Formula  Symmetry  Case  Method  Remark  Result
bare TiC(100)  -  ordered monolayer of the thiol C6H6S (R-SH → RS* + ½ H2, R = phenyl)  optB88-vdW on rev-vdW-DF2 geometries  this kind of calculation missed its lab check  packing density with the lowest energy per molecule (out of 3.06, 3.57 and 4.29) 3.06 molecules/nm²
gas-phase dissociation Nb(O)Et3⁺ (rearranged) → NbEt3 + O⁺  -  -  ωB97M-V//ωB97X-D3(BJ)  not checked against measurements  dissociation energy at 0 K 13.60 eV
superlattice of alternating (001) layers of perovskite SrTiO₃ and SrZrO₃  -  3 then 1 cation planes per repeat, zero-stress cell, Pc (No. 7)  r²SCAN+rVV10  not checked against measurements; its symmetry isn't settled  largest displacement of O from its ideal site 0.57 Å
Ni at the Σ = 9 (114)[11̄0] symmetric tilt grain boundary in fcc Rh  -  substitutional solute on the Rh site, 3.26 atoms nm⁻²  r2SCAN  the functionals differ on the solute's moment  magnetic moment of the Ni solute 0.78 μB
orthorhombic (Pca2_1) Hf₀.₅Zr₀.₅O₂(001) ferroelectric capacitor with Ti-terminated TiN(111) electrodes at zero bias  -  8 cation planes thick, ordered alloy, rock-salt TiN strained to fit the film, abrupt single-domain model, polarization counted from cubic fluorite, with Zr in place of all the outermost cations at its top interface, polarized toward the top interface  PBEsol on r²SCAN+rVV10 geometries  not checked against measurements; electrons in the film probably pin an interface's barrier; the reference film became distorted at an interface  shift of the top interface's electron barrier from the stoichiometric interface's 0.01 eV
hydroxylated hexagonal La2O3(0001), with 10.0 OH per nm²  -  surface O atom (bonded to H and 2 La, and to In of the adsorbate; donating an H bond to O; 0.2 Å above the adsorbate-free surface's top heavy atom) beside the adsorbed product of the step O-H* + InMe3 → O-InMe2* + CH4, coverage 0.83 per nm²  HSE06 ΔSCF on r²SCAN+rVV10 geometries  its lab check passed, but had no case like this; one of several forms of this termination; the surface is metastable, as it has a lower form; the substrate's O line converged slowly; the product may have lower forms; a little less sure, as it converged slowly  core-level O 1s binding-energy shift (relative to the substrate's own line) 2.38 eV
α-Al2O3  R-3c  W on Al's site, net spin 0 μB at charge -3 and 1 μB at charge -4  HISS  one charge is never the lowest (negative U); an unsure charge correction; a lower state was found; this method missed its lab check  transition level above valence band (-3/-4) 8.05 eV; transition level below conduction band (-3/-4) 1.39 eV
amorphous oxide of In and Ga in the atomic ratio 2:1  -  O atom (bonded to 1 In and 2 Ga; 3.84 Å from the defect) at interstitial H (charge +1; as a hydroxyl; nearest metals In at 2.5 Å, In at 2.6 Å, In at 2.8 Å, Ga at 2.9 Å and In at 3.0 Å)  r2SCAN  such values missed their lab check; a learned potential made the glass; includes a lasting rearrangement of the glass  quadrupole coupling C_Q of ¹⁷O 4.97 MHz; field-gradient asymmetry η 0.83
3C-SiC  F-43m  Cr on Si's site, net spin 1 μB at charge +1 and 2 μB at charge 0  HISS  such values missed their lab check  vertical emission energy if radiative (electron capture at charge +1) 2.29 eV; vertical photoionization energy (hole release from charge +1) 0.47 eV
Ir(111) with a quarter monolayer of O adsorbed at fcc hollows in a (2×2) pattern  -  O atom (bonded to Mo, and to Ir of the surface) of intact adsorbed MoOCl4, coverage = 0.98/nm2  RPBE ΔSCF on r²SCAN+rVV10 geometries  not checked against measurements; at best metastable, as a reacted form is lower  core-level O 1s binding-energy shift (relative to O bonded to Mo in gaseous MoOCl4, after adding the adsorbate-free surface's work function) -3.15 eV
wurtzite GaN  P63mc  Mg on Ga's site next to a vacancy of Ga, net spin 1 μB at charge +1 and 0 μB at charge 0  r2SCAN  the spin is unsure; from an extrapolated curve; such barriers missed their lab check, and real ones can be far lower  classical capture barrier from the configuration-coordinate curves (hole capture at charge 0) 0.04 eV
diamond cubic Si  Fd-3m  B on Si's site next to interstitial Mn, net spin 5 μB at charge +1 and 4 μB at charge 0  r2SCAN  -  mass-weighted displacement ΔQ between the charge states (+1/0) 0.87 amu^½ Å; largest displacement of an atom between the charge states (+1/0) 0.06 Å
HCN* on Si-terminated NbSi₂(101̄2) precovered with 3.9 Si*/nm²  -  lateral cell area: 1.53 nm²  rev-vdW-DF2  this method missed its lab check on clean surfaces; the search may have missed a lower arrangement of the layer; the clean surface was searched harder than the layer  change in adsorption energy from the clean surface (positive if weaker) 0.59 eV
amorphous oxide of Ga and Zn in the atomic ratio 5:1  -  O atom (bonded to 2 Ga and 1 Zn; 3.16 Å from the defect) at an O vacancy holding one H (charge -1; as H on metal; the missing O was bonded to 3 Ga; nearest metals Ga at 1.6 Å, Ga at 1.7 Å, Ga at 2.1 Å, Ga at 3.2 Å and Ga at 3.6 Å)  r2SCAN  such values missed their lab check; a learned potential made the glass; metals trap two of the electrons  quadrupole coupling C_Q of ¹⁷O 4.43 MHz; field-gradient asymmetry η 0.34
SiH₃Cl(ad) → SiH₃(ad) + Cl(ad) on Ni/Si-terminated NiSi(111) precovered with PF₃ at 2.6 × 10¹⁴ cm⁻²  -  lateral cell area: 1.16 nm²  optB88-vdW//rev-vdW-DF2  the same calculation in rev-vdW-DF2 missed its lab check on clean surfaces' barriers  reverse activation barrier from the separately adsorbed products 2.02 eV
OsAl  Pm-3m  Ag migration by the vacancy mechanism, on Al's site, paired with a vacancy of Al, rich limits set by the pure elements or spontaneous vacancies, ignoring other compounds  PBEsol on r²SCAN geometries  the same calculation in r2SCAN missed its lab check; an upper bound; diffusion in real samples may be far faster  activation energy of diffusion with equilibrium vacancies (Os-rich) 4.93 eV; activation energy of diffusion with equilibrium vacancies (Al-rich) 5.63 eV
N1 V2  P3̄1m  B bound to the N vacancy, lowest in energy of the symmetry-distinct N sites, B–V coordination number 6  RPBE on rescaled r²SCAN geometries  not checked against measurements; the lowest interstitial has a host atom off its site, which may take a high barrier to reach; in the undisturbed crystal it would dissolve less, bind to vacancies more strongly and perhaps move faster  binding energy of interstitial B to the vacancy (positive if they attract, without zero-point energy) 1.85 eV; binding energy of interstitial B to the vacancy (positive if they attract, with zero-point energy from r2SCAN) 1.85 eV
MeOH adsorbed on Ge(111), with one Cl on each top Ge atom  -  not dissociated, surface concentration 0.80E14 cm-2  r²SCAN+rVV10  not checked against measurements  adsorption energy (negative if bound) -0.22 eV
gas-phase ion-pair formation e⁻ + S(NHMe)(NEtMe) → S(NHMe)⁻ + NEtMe⁺ (rearranged) + e⁻  -  -  r²SCAN-D4//ωB97X-D3(BJ)  not checked against measurements  thermochemical threshold energy at 0 K 6.22 eV
fluorinated (1̄11) facet of m-HfO₂ (θ_F = 18.3 nm⁻²)  -  O atom (bonded to C, and to Hf of the surface) of intact adsorbed CF3COOH, coverage = 0.76/nm2  PBEsol ΔSCF on r²SCAN+rVV10 geometries  its lab check passed, but had no case like this; the surface is metastable, as it has a lower form; a bond of the surface opens  core-level O 1s binding energy (from the vacuum level of the adsorbate-free surface, calibrated to one measured line) 539.81 eV; core-level O 1s binding-energy shift (relative to the substrate's own line) 1.98 eV
pristine TiN (100) facet  -  N atom (in C3H8N; bonded to 2 C, and to Ti of the surface) of the adsorbed product of the step Zr(NEtMe)4 → Zr(NEtMe)3* + NEtMe*, coverage = 0.86/nm2  RPBE ΔSCF on r²SCAN+rVV10 geometries  its lab check passed, but had no case like this; the product may have lower forms; the hole is probably overscreened in this small cell  core-level N 1s binding energy (from the Fermi level, calibrated to one measured line) 397.86 eV; core-level N 1s binding-energy shift (relative to the substrate's own line) 0.65 eV
Pt(CH3)3Cp adsorbed on Si-terminated PtSi(011) (axes b < a < c) precovered with 15.8 Si per nm²  -  1.58 nm² cell  RPBE//rev-vdW-DF2  the same calculation in rev-vdW-DF2 missed its lab check on clean surfaces; the search may have missed a lower arrangement of the layer; it binds differently on the clean surface  change in adsorption energy from the clean surface (positive if weaker) 0.28 eV
In₂O₃ in the amorphous phase  -  O atom (neighbours In at 2.10 Å (which has 6 O), In at 2.18 Å (5 O), In at 2.21 Å (5 O), In at 2.24 Å (6 O)), quenched sample no. 7, free of defects, convolved with a 1 eV broadening function, energies calibrated on the observed peak of ZnO  r²SCAN with a full core hole  not checked against measurements; a learned potential made the glass  peak cross-section of the O K-edge absorption (1st of 3 peaks) 1.04 Mb; peak cross-section of the O K-edge absorption (2nd of 3 peaks) 0.71 Mb; peak cross-section of the O K-edge absorption (3rd of 3 peaks) 0.43 Mb
monoclinic ZrO₂  P2₁/c  C_{O}–Hf_{Zr} center, charge -1, spin 1/2, on the O site with 4 Zr at a mean 2.21 Å, about C1 symmetry, nucleus: Zr with 6 O at 2.06 to 2.33 Å and 1 C at 2.19 Å, 2.19 Å from the atom with the most spin  PBEsol on HSE06 geometries  this charge is never the stable one; the isotropic part is numerically unsure by about 3 MHz; the isotropic part lacks core polarization  isotropic ⁹¹Zr hyperfine coupling a -30.1 MHz
a single Ge adatom on monolayer 1T-HfS2  -  -  HSE06//r²SCAN+rVV10  the same calculation in r2SCAN+rVV10 missed its lab check on barriers; the program warned about an electronic state; may depend on the cell and k-mesh  hopping diffusion barrier in the easiest direction 0.479 eV
reaction Co(acac)2(g) + 3 HCHO(g) → Co(s) + 3 C2H2(g) + 7 CO(g) + 7 H2(g)  -  acac: acetylacetonate  optB88-vdW//rev-vdW-DF2  this method missed its lab check, putting depositions too far uphill  electronic reaction energy 13.96 eV; reaction free energy with each gas at 1 bar (200 °C) 3.20 eV; reaction free energy with each gas at 1 bar (300 °C) 1.36 eV; reaction free energy with each gas at 1 bar (400 °C) -0.50 eV
O4 Si1 Zr1  I4₁/amd  N_{O}–V_{O} center, charge 0, spin 1/2, about Cs symmetry, nucleus: Si with 4 O at 1.63 to 1.65 Å, 5.54 Å from the atom with the most spin  PBEsol on HSE06 geometries  this charge is never the stable one; the isotropic part lacks core polarization  isotropic ²⁹Si hyperfine coupling a -13.6 MHz; axial ²⁹Si hyperfine coupling b (A∥ = a + 2b) -0.44 MHz
InGaZnO₄ in the amorphous phase  -  Zn atom (neighbours O at 1.86, 1.99, 2.13 and 2.20 Å; nearest metal Ga at 2.91 Å; 2.14 Å from the defect) at an O vacancy (charge +2; the missing O was bonded to 2 Ga and 1 Zn; nearest metals Zn at 2.1 Å, Ga at 2.4 Å, Zn at 2.9 Å, Ga at 2.9 Å and In at 3.1 Å)  LAK on r²SCAN geometries  such values missed their lab check; a learned potential made the glass  quadrupole coupling C_Q of ⁶⁷Zn -38.0 MHz; field-gradient asymmetry η 0.73
bare tetragonal SrTiO3(001), TiO2-ended  -  ordered monolayer of the thiol C12H26S (R-SH → RS* + H*, R = dodecyl, H* on a surface anion), 4.95 molecules per nm², 3 per cell  optB88-vdW on rev-vdW-DF2 geometries  this kind of calculation missed its lab check; such changes were mostly too negative; protons moved, so the layer isn't quite the equation's product  change in work function on coating (the step in the vacuum level, with no band bending) -0.37 eV
zinc-blende ZnSe  -  Ge_{Zn} center, net spin moment: 1 μB for charge +1, 0 μB for charge 0  HISS  -  mass-weighted displacement ΔQ between the charge states (+1/0) 3.04 amu^½ Å; largest displacement of an atom between the charge states (+1/0) 0.15 Å
rutile SnO₂  -  Ca_{Sn} center, charge +1, spin 3/2, about Cs symmetry, nucleus: Sn with 6 O at 1.99 to 2.15 Å, 2.15 Å from the atom with the most spin  PBEsol on HSE06 geometries  the ground state is unsure; not a gapped ground state in this method  net spin on the atom (in its Voronoi cell) -0.007 electrons
gaseous Co(EtCp)I  -  -  ωB97M-V//ωB97X-D3(BJ)  -  ground-state spin multiplicity 4